Simulation summary

At the r2SCAN meta-GGA level, Ti2Ge in P-62m shows a bulk elastic modulus of 141 GPa. According to HSE06 hybrid DFT, BeMgF4 in I4_1/a has a computed band gap of 10.15 eV. At the r2SCAN meta-GGA level, Hf2ZrO6 in Pca21 shows an average volume per atom of 11.2 Å3/atom. At the DFT (PBEsol) level, Hf5BN3 in P3m1 shows a mean specific surface energy of the Wulff polyhedron of 1.82 J/m2, a proportion of the equilibrium particle surface occupied by the dominant facet type of 94 %, a Wulff shape flatness of 1, an elongation ratio of the Wulff shape of 1.05, a sphericity Ψ of the equilibrium particle shape of 0.83 and an E_f of a 5 nm nanoparticle of -1.205 eV atom⁻¹. According to r2SCAN meta-GGA, GaW17P2 in P4/mmm has a net magnetization of 0.00 μB per atom. According to r2SCAN meta-GGA, Al3Rh5 in Cmmm has an E_surf for the lowest-energy termination of the most easily formed face of 1.98 J/m2 and a work function of the most stable termination of the lowest-energy surface of 4.84 eV. According to r2SCAN meta-GGA, Ir2BaO6 in R3 has a shear modulus of elasticity of 45 GPa and a tensile modulus of 116 GPa. According to r2SCAN+rVV10, CaBa2B2N4 in C2/m has a calculated density of 4.29 g/cm³, a formation energy ΔEcp relative to the most competing phases of 5 meV per atom and an atomization energy per atom of 5.59 eV atom⁻¹.